Simulation summary

## AgCsTe$_{3}$Ti (space group P2$_{1}$/m)
r²SCAN+rVV10 results
nearest neighbours (Ti–Te): 2.71 Å
nearest neighbours (Ag–Te): 2.75 Å
nearest neighbours (Cs–Te): 3.76 Å

## C$_{16}$H$_{12}$N$_{2}$NiO$_{8}$S$_{4}$ (space group P-1)
hybrid DFT (HSE06) results
calculated band gap: 2.64 eV

## CaP$_{2}$PdRh (space group I-4m2)
DFT (r2SCAN) results
mean Bader charge (Ca): 1.41 e
mean Bader charge (Rh): -0.28 e
mean Bader charge (Pd): -0.24 e
mean Bader charge (P): -0.44 e

## InPt$_{5}$Sc$_{4}$ (space group P4/mmm)
DFT (r2SCAN) results
electrons per atom (filled shells, Sc 3d): 1.8
band centre from the Fermi level (filled shells, Sc 3d): -3.09 eV
electrons per atom (filled shells, Pt 5d): 9.0
band centre from the Fermi level (filled shells, Pt 5d): -3.70 eV
electrons per atom (filled shells, In 5s): 1.1
band centre from the Fermi level (filled shells, In 5s): -6.52 eV